DFT results

At the PET-OMat-S (machine-learned potential) level, NiPdGe (100) (space group P4/nmm) (3.6 Å film) shows a surface energy of 1.37 J/m2.
According to PET-MAD-S 1.6 (machine-learned potential), half-Heusler BiCuMg (110) (9.0 Å film) has a surface energy of 0.72 J/m2.
According to PBEsol+D3(BJ), the (100) surface of β-SbO2 (space group C2/c) (8.7 Å film) has a surface energy of 1.81 J/m2.
At the GGA-PBEsol level, Mo2WNb2 (001) (space group C2/m) (8.2 Å film) shows a surface energy of 3.37 J/m2.